Calculated properties

With PET-OMat-S (machine-learned potential), we obtain for a neutral Zn-on-Ge antisite in BaAuZn2Ge (I4mm) (25-atom cell, from the pure elements) a defect formation energy of 0.5 eV.
With OFR2, we obtain for a neutral vacant carbon site (site 3 of 3) in orthorhombic Ta5Ti3C8 (No. 21) (32-atom cell, μi = μi(pure element)) (remark: doubtful: it includes the strain energy of another functional's geometry) a defect formation energy of 1.0 eV.
Calculations on a neutral vacant titanium site (site 3 of 3) in monoclinic NbTi5O12 (No. 12) (36-atom cell, μi = μi(pure element)) with r2SCAN+D3(BJ) (remark: doubtful: it includes the strain energy of another functional's geometry) yield a defect formation energy of 10.4 eV.
With MACE-MPA-0 (machine-learned potential), we obtain for a neutral calcium-on-titanium antisite defect in rhombohedral CaTiO3 (No. 148) (40-atom cell, μi = μi(pure element)) (remark: doubtful) a defect formation energy of 4.9 eV.
Calculations on a neutral vacant oxygen site (next to 2 La and 2 Lu) in monoclinic La4YLuO9 (No. 8) (30-atom cell, μi = μi(pure element)) with r2SCAN+D3(BJ) yield a defect formation energy of 7.0 eV.
With hybrid DFT (HSE06), we obtain for a neutral Hf vacancy (next to 12 Al, 1 Hf and 3 W) in Hf3WAl8 (Cm) (36-atom cell, from the pure elements) (remark: doubtful: it includes the strain energy of another functional's geometry) a defect formation energy of 2.4 eV.
With SG4, we obtain for a neutral vacant antimony site (site 2 of 7) in monoclinic Ga6AlSb7 (No. 8) (42-atom cell, μi = μi(pure element)) (remark: doubtful) a defect formation energy of 2.4 eV.
Calculations on a neutral Se interstitial in La5GeSe4 (I4/m) (30-atom cell, from the pure elements) with DFT (LDA) (remark: doubtful: it includes the strain energy of another functional's geometry) yield a defect formation energy of 0.1 eV.
With PET-OMat-S (machine-learned potential), we obtain for a neutral Mn-on-Cu antisite in SrCuMnSe3 (P21/m) (24-atom cell, from the pure elements) a defect formation energy of -0.2 eV.
With DFT (r2SCAN), we obtain for a neutral vacant antimony site (site 2 of 5) in monoclinic In3Al2Sb5 (No. 8) (30-atom cell, μi = μi(pure element)) (remark: doubtful) a defect formation energy of 2.6 eV.
Calculations on a neutral indium-on-bismuth antisite defect in monoclinic Bi2InSe4I (No. 12) (24-atom cell, μi = μi(pure element)) with r2SCAN-L (remark: doubtful: it includes the strain energy of another functional's geometry) yield a defect formation energy of 0.2 eV.
Calculations on a neutral vacant sulfur site in monoclinic H2ZnSO5 (No. 15) (36-atom cell, μi = μi(pure element)) with DFT (r2SCAN) yield a defect formation energy of 13.9 eV.
With DFT-PBEsol, we obtain for a neutral F vacancy in YBiO2F2 (P-4m2) (24-atom cell, from the pure elements) a defect formation energy of 5.1 eV.
With hybrid DFT (HSE06), we obtain for a neutral vacant zirconium site (site 3 of 3) in orthorhombic HfZr3 (No. 25) (32-atom supercell, Hf-rich conditions) (remark: doubtful: it includes the strain energy of another functional's geometry) a defect formation energy of 2.7 eV.
Calculations on a neutral vacant sulfur site (9-fold site) in orthorhombic Bi2OS2 (No. 36) (30-atom cell, μi = μi(pure element)) with DFT (r2SCAN) yield a defect formation energy of 2.3 eV.
With DFT-PBEsol, we obtain for a neutral nickel-on-aluminum antisite defect (8-fold site) in orthorhombic PtNi6AgAl8 (No. 65) (32-atom cell, μi = μi(pure element)) a defect formation energy of 1.1 eV.
Calculations on a neutral vacant germanium site (site 1 of 2) in rhombohedral GeSi7 (No. 160) (48-atom supercell, Ge-rich conditions) with DFT (r2SCAN) yield a defect formation energy of 3.7 eV.
Calculations on a neutral vacant iron site in rhombohedral CaLaFe2O6 (No. 155) (40-atom cell, μi = μi(pure element)) with DFT-PBEsol yield a defect formation energy of 3.0 eV.
With SevenNet-l3i5 (machine-learned potential), we obtain for a neutral vacant barium site in monoclinic BaPt2Sb2 (No. 12) (40-atom cell, μi = μi(pure element)) a defect formation energy of 2.9 eV.
Calculations on a neutral Mo-on-Pt antisite (site 3 of 5) in MoFePt14 (P4/mmm) (32-atom cell, from the pure elements) with DFT (r2SCAN) yield a defect formation energy of -1.0 eV.
Calculations on a neutral iron-on-palladium antisite defect (site 2 of 4) in tetragonal NbFe2Pd9 (No. 123) (48-atom cell, μi = μi(pure element)) with DFT (r2SCAN) (remark: not the ground state; doubtful: it includes the strain energy of another functional's geometry) yield a defect formation energy of 0.1 eV.
With DFT-PBEsol, we obtain for a neutral vacant oxygen site in monoclinic CsC2O2 (No. 12) (40-atom cell, μi = μi(pure element)) a defect formation energy of 4.4 eV.
Calculations on a neutral vacant platinum site (site 4 of 4) in triclinic Pt4NiCuAl9 (No. 1) (45-atom cell, μi = μi(pure element)) with optB88-vdW (remark: doubtful: it includes the strain energy of another functional's geometry) yield a defect formation energy of 3.4 eV.
Calculations on a neutral vacant palladium site in hexagonal PtPd (No. 187) (36-atom supercell, Pt-rich conditions) with optPBE-vdW (remark: doubtful: it includes the strain energy of another functional's geometry) yield a defect formation energy of 0.5 eV.